Computed values

| Formula | Space group | System | Functional | Result |
|---|---|---|---|---|
| cadmium bismuth sulfide CdBi2S4 | No. 166 | ε = +1.5% along [1-100], all other strain components zero | HSE06+D3 | average nearest-neighbor distance 2.709 angstrom; shortest S–X distance (X in the first shell) 2.696 angstrom; longest S bond length in the first coordination shell 2.982 angstrom |
| Ag4Al3 | I4mm | -1.2% biaxial strain in the (001) plane | DFT-r2SCAN | ε_⊥ (normal to the (001) plane) 1.370 % |
| Pb6CdSnSe8 | P2/m | -0.5% uniaxial strain along [100] | BEEF-vdW | calculated band gap 0.39 eV |
| C4H4TlI3N2 | No. 2 | +1.5% uniaxial deformation along [010] | optB88-vdW | calculated minimum direct energy gap 1.855 eV |
| CaCePd2As2 | Pnnm | - | MACE-MPA-0 (machine-learned potential) | E − E(P-3m1 ordering) 13.89 meV atom⁻¹ |
| copper indium aluminum selenide Cu2InAlSe4 | No. 5 | - | PET-OMat-S (machine-learned potential) | E − E(I-42m ordering) 1.396 meV atom⁻¹ |
| cadmium magnesium selenide Cd3Mg2Se5 | No. 44 | - | SevenNet-0+D3(BJ) (machine-learned potential) | Voigt–Reuss–Hill shear modulus 14.04 GPa; polycrystalline Young's modulus (Hill) 38.46 GPa; VRH Poisson's ratio 0.370; aggregate compressional wave velocity V_P 3.803 km/s; polycrystalline transverse sound velocity 1.728 km/s; θ_D from the mean sound velocity 192.0 K |
| Sr6CTeCl6 | No. 123 | - | optB86b-vdW | cell volume per atom 30.9 Å^3/atom |